Calculated properties

Within DFT (r2SCAN), an In atom (neighbours O at 2.11, 2.12, 2.12, 2.14 and 2.29 Å; nearest metal Zn at 2.93 Å) in low-density amorphous structure of InGaZnO4 at 5.24 grams per cubic centimetre (pristine structure from quench run 1) (remark: not checked against measurements; a learned potential made the glass) is found to have an initial-state In 1s core-level binding energy shift relative to the In average in the defect-free film of -0.05 eV.